Simulation summary

- tetragonal Ti2N in P4_2/mnm, no. 136, helium interstitial, preferred site before zero-point correction, He with 4 Ti and 1 N as neighbors: DFT-r2SCAN He LVM energy (lowest of 3 modes, fixed host) 38 meV, second-lowest of the three local vibrational mode energies of He (host atoms fixed) 45 meV, highest He vibrational frequency ħω in the rigid-lattice approximation 96 meV
- cubic ZrN in Fm-3m, no. 225, interstitial helium (He_i) diffusion, rate-limiting transition state for 3D diffusion, He with 2 Zr and 2 N neighbors: DFT-r2SCAN energy ħω of the lower of the two He modes transverse to the diffusion path (frozen lattice) 120 meV, higher He vibrational frequency ħω normal to the jump path in a rigid host lattice 122 meV
- Mo3Al in Pm-3n, He trapped at a vacancy of Mo, He next to 10 Mo and 4 Al: DFT-r2SCAN He LVM energy (lowest of 3 modes, fixed host) 33 meV, second-lowest of the three local vibrational mode energies of He (host atoms fixed) 62 meV, highest He vibrational frequency ħω in the rigid-lattice approximation 62 meV